DFT results

According to PBEsol, HfTiVSi2Ge (Pmmn) (remark: doubtful: the cell and its end members may not have kept one structure) has an enthalpy of mixing ΔH_mix from the Cmmm end members Ti2VSi2Ge and Hf2VSi2Ge of 9.357 meV atom⁻¹.